First-principles data

CoPdZn₆ (P4/mmm), Pt_Pd defect, site fraction 1/4 by r²SCAN+rVV10 -> substitution energy E_sub -0.48 eV
Zr₈C₂SO (C2/m) by PBEsol -> ΔE_f -1.06 eV/atom